{"formula": "FeMo3Ta4", "sg": "Pmmm", "case": "partner: Zn(0001), face: (0 0 1)", "xc": "a learned potential, on a structure that it relaxed and DFT didn't", "W_ad on Zn(0001) (MLIP energies and geometry, not DFT-relaxed) [J/m²]": 2.98, "ratio of work of adhesion to work of cohesion for the interface with Zn(0001) (relaxed and evaluated with a machine-learning interatomic potential, without DFT relaxation)": 2.479}